Simulation summary

At the B3LYP-D4/C-PCM level, the first intermediate in the aqueous cleavage of the Si-O bond of Si(OH)F2-OH by water (helped by H3PO4) (3 further explicit waters, etchant at 1 mol/L, associative path; at this point: adduct) shows a Si–O_LG distance (LG: leaving group) of 1.658 Å.
At the B3LYP-D4/C-PCM level, the second transition state in the aqueous cleavage of the Si-O bond of Si(CH3)(OH)2-OSiH3 (a cluster model of a low-k organosilicate) by F⁻ (4 further explicit waters, etchant at 1 mol/L, associative path; at this point: Si-O breaks) shows a Si–O_LG distance (LG: leaving group) of 2.300 Å and an unsigned wavenumber of the imaginary mode of 173 cm⁻¹.
At the B3LYP-D4/C-PCM level, the first reaction intermediate in the H3O⁺-assisted hydrolytic scission of the Si–O linkage of SiF3–OSi(OH)3 (modelling SiO2) in water (1 further explicit water, etchant at 1 mol/L, associative path; at this point: adduct) shows a Si–O_LG distance (LG: leaving group) of 1.609 Å.
At the B3LYP-D4/C-PCM level, the first intermediate in the aqueous cleavage of the Si-O bond of Si(NH2)(OH)2-OSiH3 (a cluster model of silicon oxynitride) by H2F3⁻ (3 further explicit waters, etchant at 1 mol/L, associative path; at this point: adduct) shows a Si–O_LG distance (LG: leaving group) of 1.667 Å, a Si–F bond distance (new bond) of 1.715 Å and an angle θ between the newly formed bond and the bond to the leaving group (LG) of 92 degrees.
At the B3LYP-D4/C-PCM level, the first intermediate in the aqueous cleavage of the Si-O bond of Si(OH)3-OH by H3PO4 (4 further explicit waters, etchant at 1 mol/L, associative path; at this point: adduct) shows a Si–O_LG distance (LG: leaving group) of 1.660 Å.
According to B3LYP-D4/C-PCM, the fourth transition state in the aqueous cleavage of the Si-O bond of Si(NH2)2(OH)-OSiH3 (a cluster model of silicon oxynitride) by HO2⁻ (keeping its O-O bond) (3 further explicit waters, etchant at 1 mol/L, associative path; at this point: Si-O breaks) has a Si–O_LG distance (LG: leaving group) of 2.502 Å and an unsigned wavenumber of the imaginary mode of 129 cm⁻¹.
According to B3LYP-D4/C-PCM, the second intermediate (Int2) for H2F3⁻ attack on Si(OSiH3)(OH)F-OSiH3 (a cluster representing SiO2) leading to Si–O bond rupture in water (3 further explicit waters, etchant at 1 mol/L, associative path; at this point: adduct) has a Si–O_LG distance (LG: leaving group) of 1.921 Å.
At the B3LYP-D4/C-PCM level, the fifth transition state in the aqueous cleavage of the Si-O bond of SiF3-OGa(OH)2(H2O) (a cluster model of a silicate of Ga) by F⁻ (3 further explicit waters, etchant at 1 mol/L, associative path; at this point: Si-O breaks) shows a Si–O_LG distance (LG: leaving group) of 2.911 Å and an unsigned wavenumber of the imaginary mode of 85 cm⁻¹.